First-principles data

InAl$_{3}$Y$_{2}$N$_{6}$ in C2/m, monoclinic
functional: PET-OMat-S (machine-learned potential)
shear modulus (Hill average): 108.1 GPa
Young's modulus (Hill average): 271.1 GPa
highest zone-centre vibration of the computed cell: 642.0 cm⁻¹
Poisson's ratio (Hill average): 0.255
longitudinal speed of sound in a polycrystal: 7.635 km/s
transverse speed of sound in a polycrystal: 4.382 km/s

Bi$_{4}$TeSe$_{5}$ in R3m, rhombohedral
functional: PET-MAD-S 1.6+D3(BJ) (machine-learned potential)
shear modulus (Hill average): 18.91 GPa
Young's modulus (Hill average): 48.00 GPa
Poisson's ratio (Hill average): 0.269

Ag$_{2}$NiPd in Pmmm, orthorhombic
functional: PET-OMat-S (machine-learned potential)
shear modulus (Hill average): 37.95 GPa
Young's modulus (Hill average): 103.5 GPa
Poisson's ratio (Hill average): 0.364
longitudinal speed of sound in a polycrystal: 4.155 km/s
transverse speed of sound in a polycrystal: 1.919 km/s
elastic Debye temperature: 259.0 K

Al$_{4}$ZnPd in R$\bar{3}$m, rhombohedral
functional: PET-MAD-S 1.6 (machine-learned potential)
shear modulus (Hill average): 51.50 GPa
Young's modulus (Hill average): 130.9 GPa
elastic constant C11: 163.4 GPa
elastic constant C12: 62.07 GPa
elastic constant C13: 52.23 GPa
elastic constant C33: 197.6 GPa

SnSiGe$_{2}$ in Cm, monoclinic
functional: DFT-r2SCAN
shear modulus (Hill average): 47.92 GPa
Young's modulus (Hill average): 116.2 GPa
Poisson's ratio (Hill average): 0.213
Vickers hardness (empirical estimate): 7.236 GPa
longitudinal speed of sound in a polycrystal: 5.174 km/s
transverse speed of sound in a polycrystal: 3.126 km/s

Sn$_{3}$S$_{5}$Se in Cm, monoclinic
functional: PET-OMat-S+D3(BJ) (machine-learned potential)
shear modulus (Hill average): 19.69 GPa
Young's modulus (Hill average): 49.73 GPa
Poisson's ratio (Hill average): 0.263

InAl2P2As in Imm2
functional: PET-OMat-S (machine-learned potential)
shear modulus (Hill average): 38.17 GPa
Young's modulus (Hill average): 96.73 GPa

SrCdZnAs2 in P3m1
functional: DFT-PBEsol
shear modulus (Hill average): 25.54 GPa
Young's modulus (Hill average): 66.59 GPa
elastic constant C11: 106.0 GPa
elastic constant C12: 36.68 GPa
elastic constant C13: 33.55 GPa
elastic constant C33: 90.71 GPa

zinc-blende InP in F-43m
functional: GFN1-xTB (tight binding)
shear modulus (Hill average): 25.25 GPa
Young's modulus (Hill average): 67.42 GPa
elastic constant C11: 90.66 GPa
elastic constant C12: 56.73 GPa
elastic constant C44: 32.97 GPa
Poisson's ratio (Hill average): 0.335
experimental value: shear modulus = 33 GPa, Young's modulus = 86 GPa, C11 = 101.1 GPa (zincblende, 300 K), C12 = 58 GPa (zincblende), C44 = 45.6 GPa (298 K), Poisson's ratio = 0.37 (zincblende, single crystal, 300 K, stress and strain within (111) plane, derived from measured elastic constants, ultrasound velocity)

vacancy-ordered double perovskite PtCs$_{2}$I$_{6}$
functional: BLYP
shear modulus (Hill average): 4.85 GPa
Young's modulus (Hill average): 12.72 GPa
elastic constant C11: 16.00 GPa
elastic constant C12: 9.00 GPa
elastic constant C44: 6.03 GPa
Poisson's ratio (Hill average): 0.313

CoCuAl2 in Cmme
functional: EAM (force field)
remark: doubtful: it relaxed to a cell whose proportions differ from the given one's by over 8%
shear modulus (Hill average): 34.84 GPa
Young's modulus (Hill average): 92.90 GPa

ZrHfGe$_{2}$O$_{8}$ in I$\bar{4}$, tetragonal
functional: MACE-MPA-0 (machine-learned potential)
shear modulus (Hill average): 90.44 GPa
Young's modulus (Hill average): 237.3 GPa
highest zone-centre vibration of the computed cell: 728.9 cm⁻¹
energy of mixing from HfGeO4 and ZrGeO4 in the I41/a structure: 0.728 meV/atom
Poisson's ratio (Hill average): 0.312
longitudinal speed of sound in a polycrystal: 6.869 km/s

MgGeO$_{3}$ in C2/m, monoclinic
functional: rigid-ion Morse (force field)
shear modulus (Hill average): 66.73 GPa
Young's modulus (Hill average): 169.7 GPa
highest zone-centre vibration of the computed cell: 886.1 cm⁻¹
Poisson's ratio (Hill average): 0.271
longitudinal speed of sound in a polycrystal: 6.997 km/s
transverse speed of sound in a polycrystal: 3.919 km/s
experimental value: MgGeO3 (ilmenite structure, R-3): longitudinal speed of sound = 7.97 km/s (polycrystal), transverse speed of sound = 4.21 km/s (polycrystal)

SnGe$_{2}$O$_{6}$ in C2, monoclinic
functional: DFT-PBE
shear modulus (Hill average): 16.90 GPa
Young's modulus (Hill average): 42.56 GPa
highest zone-centre vibration of the computed cell: 849.8 cm⁻¹
energy of mixing from SnO2 and GeO2 in the P3121 structure: -7.956 meV/atom
Poisson's ratio (Hill average): 0.259
longitudinal speed of sound in a polycrystal: 3.502 km/s

NaInF4 in R-3m
functional: SevenNet-0 (machine-learned potential)
shear modulus (Hill average): 21.84 GPa
Young's modulus (Hill average): 58.22 GPa
elastic constant C11: 102.5 GPa
elastic constant C12: 64.61 GPa
elastic constant C13: 34.10 GPa
elastic constant C33: 72.41 GPa

ZnHgSeTe in R3m, rhombohedral
functional: DFT-PBEsol
remark: doubtful
shear modulus (Hill average): 18.45 GPa
Young's modulus (Hill average): 49.39 GPa
elastic constant C11: 79.28 GPa
elastic constant C12: 38.39 GPa
elastic constant C13: 33.48 GPa
elastic constant C33: 89.15 GPa

TaZrB$_{2}$ in R$\bar{3}$m, rhombohedral
functional: PET-MAD-S 1.6 (machine-learned potential)
shear modulus (Hill average): 119.2 GPa
Young's modulus (Hill average): 291.7 GPa
elastic constant C11: 321.2 GPa
elastic constant C12: 84.61 GPa
elastic constant C13: 114.5 GPa
elastic constant C33: 312.3 GPa

marcasite-type RuP2 in Pnnm
functional: DFT-PBEsol
shear modulus (Hill average): 147.6 GPa
Young's modulus (Hill average): 358.1 GPa
Poisson's ratio (Hill average): 0.213
longitudinal speed of sound in a polycrystal: 8.005 km/s
transverse speed of sound in a polycrystal: 4.833 km/s
elastic Debye temperature: 655.7 K

Al3BiO6 in R3, #146
functional: MACE-MPA-0 (machine-learned potential)
shear modulus (Hill average): 83.54 GPa
Young's modulus (Hill average): 215.5 GPa
elastic constant C11: 320.0 GPa
elastic constant C12: 132.9 GPa
elastic constant C13: 84.98 GPa
elastic constant C33: 298.8 GPa

Ru$_{3}$IrSe$_{8}$ in R$\bar{3}$, rhombohedral
functional: MACE-MPA-0 (machine-learned potential)
shear modulus (Hill average): 102.4 GPa
Young's modulus (Hill average): 256.6 GPa
highest zone-centre vibration of the computed cell: 255.2 cm⁻¹
energy of mixing from RuSe2 and IrSe2 in the Pa-3 structure: -20.87 meV/atom
Poisson's ratio (Hill average): 0.253
longitudinal speed of sound in a polycrystal: 6.014 km/s

Au$_{2}$PdPt$_{12}$ in C2/m, monoclinic
functional: EAM (force field)
shear modulus (Hill average): 49.63 GPa
Young's modulus (Hill average): 139.5 GPa
highest zone-centre vibration of the computed cell: 163.2 cm⁻¹
energy of mixing from Pt4Pd and Pt4Au in the R-3m structure: -2.401 meV/atom

ScNaKCsF$_{6}$ in Pmmm, orthorhombic
functional: PET-MAD-S 1.6 (machine-learned potential)
shear modulus (Hill average): 25.37 GPa
Young's modulus (Hill average): 63.23 GPa
highest zone-centre vibration of the computed cell: 521.9 cm⁻¹
Poisson's ratio (Hill average): 0.246
longitudinal speed of sound in a polycrystal: 4.556 km/s
transverse speed of sound in a polycrystal: 2.645 km/s

GaAl$_{2}$In$_{3}$S$_{2}$Se$_{4}$ in Cm, monoclinic
functional: SevenNet-l3i5+D3(BJ) (machine-learned potential)
shear modulus (Hill average): 11.76 GPa
Young's modulus (Hill average): 30.81 GPa
highest zone-centre vibration of the computed cell: 373.5 cm⁻¹
energy of mixing from In3Ga3S2Se4 and In3Al3S2Se4 in the Cm structure: -4.120 meV/atom

Sb2SSeTe in R3m, #160
functional: PET-MAD-S 1.6+D3(BJ) (machine-learned potential)
shear modulus (Hill average): 19.83 GPa
Young's modulus (Hill average): 50.56 GPa
elastic constant C11: 76.90 GPa
elastic constant C12: 27.01 GPa
elastic constant C13: 24.53 GPa
elastic constant C33: 44.00 GPa

Ga$_{2}$AlAu$_{3}$Te$_{6}$ in Cm, monoclinic
functional: PET-MAD-S 1.6 (machine-learned potential)
shear modulus (Hill average): 14.66 GPa
Young's modulus (Hill average): 40.02 GPa
highest zone-centre vibration of the computed cell: 320.1 cm⁻¹
energy of mixing from AuGaTe2 and AuAlTe2 in the R3m structure: -1.408 meV/atom
Poisson's ratio (Hill average): 0.365
longitudinal speed of sound in a polycrystal: 3.169 km/s

InAlB$_{2}$O$_{6}$ in R$\bar{3}$, rhombohedral
functional: MACE-MPA-0 (machine-learned potential)
shear modulus (Hill average): 98.88 GPa
Young's modulus (Hill average): 251.2 GPa
highest zone-centre vibration of the computed cell: 1196 cm⁻¹
energy of mixing from InBO3 and AlBO3 in the R-3c structure: -7.723 meV/atom
Poisson's ratio (Hill average): 0.270
longitudinal speed of sound in a polycrystal: 8.287 km/s

Ta3WMo2 in Amm2
functional: MACE-MPA-0 (machine-learned potential)
shear modulus (Hill average): 86.72 GPa
Young's modulus (Hill average): 236.1 GPa
Poisson's ratio (Hill average): 0.361

LuRbOS in R3m, rhombohedral
functional: DFT-PBE
shear modulus (Hill average): 33.76 GPa
Young's modulus (Hill average): 84.71 GPa
elastic constant C11: 119.0 GPa
elastic constant C12: 39.96 GPa
elastic constant C13: 23.13 GPa

TiZnO$_{3}$ in Pna2$_{1}$, orthorhombic
functional: DFT-r2SCAN
shear modulus (Hill average): 82.42 GPa
Young's modulus (Hill average): 214.0 GPa
Poisson's ratio (Hill average): 0.298
longitudinal speed of sound in a polycrystal: 7.308 km/s
transverse speed of sound in a polycrystal: 3.920 km/s

Ag$_{6}$Ca$_{6}$As$_{5}$P in P$\bar{6}$, hexagonal
functional: PET-OMat-S (machine-learned potential)
shear modulus (Hill average): 36.41 GPa
Young's modulus (Hill average): 90.78 GPa
highest zone-centre vibration of the computed cell: 232.5 cm⁻¹
energy of mixing from CaAgP and CaAgAs in the P-62m structure: 0.474 meV/atom

luzonite-type Ga$_{3}$InP$_{4}$
functional: DFT-PBEsol
remark: doubtful
shear modulus (Hill average): 45.80 GPa
Young's modulus (Hill average): 117.4 GPa
Poisson's ratio (Hill average): 0.282
Vickers hardness (empirical estimate): 6.916 GPa
longitudinal speed of sound in a polycrystal: 5.881 km/s
transverse speed of sound in a polycrystal: 3.242 km/s

Hg$_{5}$Se$_{2}$Te$_{3}$ in Imm2, orthorhombic
functional: PET-OMat-S (machine-learned potential)
shear modulus (Hill average): 14.34 GPa
Young's modulus (Hill average): 38.04 GPa
Poisson's ratio (Hill average): 0.327
longitudinal speed of sound in a polycrystal: 2.735 km/s
transverse speed of sound in a polycrystal: 1.387 km/s
elastic Debye temperature: 142.3 K